Computed values

r2SCAN+rVV10 predicts that tetragonal LuTe3 (lutetium tritelluride) [P4/nmm] has a width of the hyperbolic range of photon energy of 2.01 eV, a chroma C* of 31, a lightness L* of 76, a redness a* of 10, a yellowness b* of 29 and a least plasma energy over polarisations of 0.33 eV.

r2SCAN+rVV10 predicts that orthorhombic Cu4HgTe4 [Immm] has a width of the hyperbolic range of photon energy of 0.91 eV, a chroma C* of 17, a lightness L* of 59, a redness a* of 12, a yellowness b* of -12 and a least plasma energy over polarisations of 0.59 eV.

r2SCAN+rVV10 gives Ti2CF2 [P-3m1] a width of the hyperbolic range of photon energy of 1.53 eV, a chroma C* of 16, a lightness L* of 69, a redness a* of 2, a yellowness b* of 16 and a least plasma energy over polarisations of 0.26 eV.

r2SCAN+rVV10 predicts that tetragonal Hf4CuP [P4/mcc] has a width of the hyperbolic range of photon energy of 0.00 eV, a chroma C* of 2, a lightness L* of 79, a redness a* of -1, a yellowness b* of 2 and a least plasma energy over polarisations of 2.83 eV.

DFT-r2SCAN gives tetragonal Mg2Hg [P4/nmm] a width of the hyperbolic range of photon energy of 0.00 eV, a chroma C* of 4, a lightness L* of 92, a redness a* of -2, a yellowness b* of 4 and a least plasma energy over polarisations of 7.01 eV.

DFT-r2SCAN gives tetragonal ScGa3Al2 [P4/mmm] a width of the hyperbolic range of photon energy of 0.00 eV, a chroma C* of 0.00, a lightness L* of 89, a redness a* of 0.00, a yellowness b* of 0.00 and a least plasma energy over polarisations of 4.82 eV.

DFT-r2SCAN predicts that orthorhombic MgNiSb [Pnma] has a width of the hyperbolic range of photon energy of 0.00 eV, a chroma C* of 10, a lightness L* of 66, a redness a* of 3, a yellowness b* of -9 and a least plasma energy over polarisations of 3.57 eV.

r2SCAN+rVV10 predicts that hexagonal CaAs [P63/mmc] has a width of the hyperbolic range of photon energy of 1.65 eV, a chroma C* of 10, a lightness L* of 67, a redness a* of 9, a yellowness b* of -6 and a least plasma energy over polarisations of 1.09 eV.

r2SCAN+rVV10 predicts that Cu5SnSb3 [Imm2] has a width of the hyperbolic range of photon energy of 0.00 eV, a chroma C* of 10, a lightness L* of 89, a redness a* of -2, a yellowness b* of 9 and a least plasma energy over polarisations of 5.42 eV.

DFT-r2SCAN gives orthorhombic CsNaAu [Cmcm] a width of the hyperbolic range of photon energy of 0.08 eV, a chroma C* of 25, a lightness L* of 50, a redness a* of 20, a yellowness b* of 15 and a least plasma energy over polarisations of 1.88 eV.

DFT-r2SCAN gives CaNi2P2 [I4/mmm] a width of the hyperbolic range of photon energy of 0.00 eV, a chroma C* of 5, a lightness L* of 70, a redness a* of 4, a yellowness b* of -2 and a least plasma energy over polarisations of 4.36 eV.

DFT-r2SCAN predicts that Na3SrNiGe [P-3m1] has a width of the hyperbolic range of photon energy of 0.00 eV, a chroma C* of 11, a lightness L* of 87, a redness a* of -6, a yellowness b* of 9 and a least plasma energy over polarisations of 2.28 eV.

DFT-r2SCAN predicts that orthorhombic CuAuGa8 [Cmmm] has a width of the hyperbolic range of photon energy of 0.00 eV, a chroma C* of 0.00, a lightness L* of 91, a redness a* of 0.00, a yellowness b* of 0.00 and a least plasma energy over polarisations of 5.63 eV.

DFT-r2SCAN predicts that orthorhombic CaMgSn [Pnma] has a width of the hyperbolic range of photon energy of 0.00 eV, a chroma C* of 5, a lightness L* of 81, a redness a* of -5, a yellowness b* of 0.00 and a share of sunlight that a flat surface absorbs of 48 %.

DFT-r2SCAN predicts that cubic CaGa [Pm-3m] has a width of the hyperbolic range of photon energy of 0.00 eV, a chroma C* of 15, a redness a* of 2, a yellowness b* of 15, a least plasma energy over polarisations of 6.65 eV and a share of sunlight that a flat surface absorbs of 31 %.

DFT-r2SCAN gives monoclinic NaRuO2 [C2/m] a width of the hyperbolic range of photon energy of 0.23 eV, a chroma C* of 15, a lightness L* of 44, a redness a* of 7, a yellowness b* of -14 and a share of sunlight that a flat surface absorbs of 74 %.